Q: What does LAK on r2SCAN geometries give for a Zn atom (bonded to 4 O; 3.27 Å from the defect) at an O vacancy holding one H (charge -1; as H on metal; the missing O was bonded to 4 Zn; nearest metals Zn at 1.6 Å, Zn at 1.8 Å, Zn at 1.9 Å, Zn at 2.1 Å and Zn at 2.9 Å) in amorphous Ga-Zn mixed oxide with a molar Ga-to-Zn ratio of 1:2 (remark: such values missed their lab check; a learned potential made the glass; it may ionize in a larger cell; metals trap two of the electrons, and in HSE06 such forms are almost never as stable as charge +1)?
A: The ⁶⁷Zn C_Q is -7.9 MHz.

Q: What does LAK on r2SCAN geometries give for an In atom (bonded to 5 O; 3.67 Å from the defect) at interstitial H (charge -1; as H on metal; nearest metals In at 1.8 Å, In at 2.0 Å, In at 2.8 Å, In at 3.2 Å and In at 3.3 Å) in amorphous In2O3 (remark: such values missed their lab check, which had only other elements; a learned potential made the glass; usually not the lowest form at this charge)?
A: The ¹¹⁵In nuclear quadrupole coupling constant (C_Q) is 123 MHz.

Q: What does HSE06 ΔSCF on r2SCAN+rVV10 geometries give for a Ru atom (in C5H5Ru; bonded to 5 C, and to 3 O and Hf of the surface) of the adsorbed product of the step O-H* + RuCp2 → O-Ru(C5H5)* + CpH on OH-terminated m-HfO2(-111) (terminal OH: 2.3 nm⁻², bridging OH: 2.3 nm⁻²) (adsorbed at an areal density of 0.76/nm²) (remark: its lab check passed, but had no case like this; its calibration, in a metal, may not carry over; the product may have lower forms; less sure for a transition metal in a compound)?
A: The Ru 3d5/2 binding energy (referenced to the vacuum level of the adsorbate-free surface, calibrated to one measured line) is 286.04 eV.

Task: estimate the RPBE//r2SCAN+rVV10 result for the etch step (*Si)2(*SiH)Si(NH2) + HF(g) → (*Si)2SiF(NH2) + *SiH2 (HF breaking the Si-Si dimer bond) on Si(100)-(2×1) surface with one NH2 and one H per dimer (all NH2 on the same side of the dimer row) (cell area 1.18 nm²) (remark: r2SCAN+rVV10 missed its lab check on barriers; a higher saddle may lie on the way).
Answer: activation energy from the adsorbed state 1.83 eV, saddle-point energy relative to the separated-reactant asymptote 1.32 eV and reverse barrier 2.16 eV

Task: estimate the RPBE//rev-vdW-DF2 result for the reaction SiH3SiH2SiH2* → SiH3SiH2* + SiH2* on Co/Si-terminated CoSi(100) (remark: not checked against measurements; an adsorbate has partly split).
Answer: reaction energy for separately adsorbed reactants and products 0.05 eV

Q: What does DFT-r2SCAN give for Ge on Ga's site at the coherent twin boundary on (111) in GaSb (F-43m) (a rotation twin, charge +1)?
A: The Bader charge of Ge at the site nearest the fault plane is 0.02 e, the nearest-neighbor distance of Ge on the site nearest the fault plane is 2.679 Å, the Bader charge of Ge far from the fault is 0.02 e and the Ge nearest-neighbour distance far from the fault plane is 2.677 Å.

Q: What does DD-PBE0 on r2SCAN geometries give for an extra Fe atom in amorphous SiO2 (charge +2, Fermi level at mid-gap, mean over cells' lowest sites) (remark: not checked against measurements; a learned potential made the glass)?
A: The solution energy relative to a free Fe atom is -2.15 eV.

Q: What does HSE06-D3(BJ)//r2SCAN+rVV10 give for the reaction O-[C8H11O2Si]* + Hf(NMe2)4 → O-Hf(NMe2)3* + [C8H11O2Si]NMe2 (Hf(NMe2)4 = tetrakis(dimethylamido)hafnium) at a full inhibitor layer of trimethoxy(phenyl)silane (bound by SiPh(OMe)3 + H* → SiC8H11O2* + CH4O; 2.1 per nm²), less one molecule per cell, on amorphous SiO2 with 4.1 OH/nm² (surface cell area 1.45 nm²) (remark: not checked against measurements; from a constrained structure, not a true saddle; one patch of a glass that a learned potential made; the reference layer relaxed to a lower form; the slab has a lower form)?
A: The ΔE‡ relative to the separated reactants is 0.21 eV and the activation barrier from the adsorbed state is 1.35 eV.